- Bi3S3O2 (I4/mmm), +2.4% biaxial strain in the (001) plane, other dimensions held: rVV10 theoretical smallest valence-to-conduction band gap at the same k-point 0.268 eV
- SrGe2S3 (P-3m1): QSGW theoretical smallest valence-to-conduction band gap at the same k-point 1.455 eV
- Be2SnSiAs4 (I-4), -1.6% biaxial strain in the (110) plane: evGW0@r2SCAN theoretical smallest valence-to-conduction band gap at the same k-point 1.417 eV
- CdInSbTe (R3m): HSE06 hybrid DFT theoretical smallest valence-to-conduction band gap at the same k-point 0.742 eV
- Ca4S3Se (P4/mmm): HISS theoretical smallest valence-to-conduction band gap at the same k-point 3.711 eV
- 15R-SiC, -0.8% uniaxial strain along [11-20]: MGGAC theoretical smallest valence-to-conduction band gap at the same k-point 4.007 eV; vs experiment: unstrained SiC (3C, F-43m): smallest direct gap = 6.0 eV (298 K)
- In2AlAs2Sb (I-4m2), at 3 GPa: r2SCAN0 theoretical smallest valence-to-conduction band gap at the same k-point 1.886 eV
- MgAsSe2Br (C2/m): M06-SX theoretical smallest valence-to-conduction band gap at the same k-point 2.233 eV